Computed values

1. MoNiGe4 in R-3m: PET-OMat-S (machine-learned potential) volume per atom 16.8 Å³/atom
2. cubic strontium tin oxide: PET-MAD-S 1.6 (machine-learned potential) (remark: without LO-TO splitting) maximum zone-center phonon frequency (no LO-TO splitting) 699 1/cm
3. RuNiSi4 in R-3m: DFT (PBEsol) unit-cell parameter a 3.862 Å, c-axis lattice parameter 19.38 Å, theoretical density 5.416 g/cm³, average nearest-neighbor distance 2.352 Å, shortest center-to-vertex distance in the Ru coordination polyhedron 2.406 Å, largest Ru–ligand distance in the first coordination shell 2.443 Å
4. ZnO (zinc(II) oxide), on the lattice of MgO: HSE06@PBE calculated minimum vertical band gap 2.620 eV [experiment: unstrained ZnO (P63mc): band gap = 3.35 eV (300 K)]